First-principles data

Rh₁₅Ir₂Pt₁₉ (Cm, no. 8) (intermediate pair) was studied in PBEsol, where its N(E) within ~0.4 eV of EF equals 1.513 states/eV per atom and its energy change ΔE on forming the pair from isolated defects equals -0.001 eV. Within r2SCAN, substitutional tantalum on the hafnium site (Ta_Hf) in Heusler HfCo₂Al (1 out of 8) is found to have a N(E) within ~0.4 eV of EF of 0.339 states/eV per atom, a spin polarization near the Fermi level of 78.24 %, a net spin magnetization integrated over the cell of 9 μ_B and a max. atomic spin moment ms of 0.831 μ_B. A neutral missing tungsten atom (Va_W) (site 3 of 3) in VWN₂ (P3m1, no. 156) (supercell size: 48 atoms) was studied in vdW-DF-C09, where its N(E) within ~0.4 eV of EF equals 0.362 states/eV per atom. Within HSE06, a neutral Ga vacancy in ZrIn2Ga (I4/mmm) (36-atom cell) is found to have a N(E) within ~0.4 eV of EF of 0.326 states/eV per atom. Pa₃As₄ (I4̄3d, no. 220) was studied in HSE06, where its N(E) within ~0.4 eV of EF equals 0.920 states/eV per atom. A neutral Ag vacancy in Sc2Zr2Ag (I4/mmm) (25-atom cell) was studied in r2SCAN, where its N(E) within ~0.4 eV of EF equals 1.259 states/eV per atom. Substitutional tungsten on the vanadium site (W_V) in NbVFe₂ (P4/mmm, no. 123) (1 out of 8) was studied in r²SCAN+rVV10 (remark: doubtful), where its N(E) within ~0.4 eV of EF equals 0.820 states/eV per atom, its spin polarization near the Fermi level equals 21.91 %, its net spin magnetization integrated over the cell equals 19.32 μ_B and its max. atomic spin moment ms equals 2.233 μ_B. Within HSE06, a neutral In vacancy (4-fold site) in BaIrPdIn2 (P4/nmm) (30-atom cell) is found to have a N(E) within ~0.4 eV of EF of 0.409 states/eV per atom.